According to r2SCAN+rVV10, orthorhombic SrPb₂O₃ [Pnma, orthorhombic] has a maximum directional lattice thermal conductivity at 300 K from the Boltzmann transport equation with r2SCAN of 6.28 W/m·K.